Simulation summary

With DFT (PBEsol), we obtain for PbZn3Se3Te (Imm2) a heat of formation of -0.42 eV/atom.